Simulation summary

With PBEsol + Kubo-Greenwood, we obtain for randomly distributed Re_Ir substitutional defects in Ir (Fm-3m) (defect-to-lattice-site ratio 2.9:100, frozen ions, orientationally averaged) (remark: spin-orbit coupling, which is left out, would probably raise it) a residual resistivity ρ$_{0}$ of 3.7 μΩ-cm and a concentration-normalised residual resistivity of the defects of 1.3 μΩ cm per % of sites.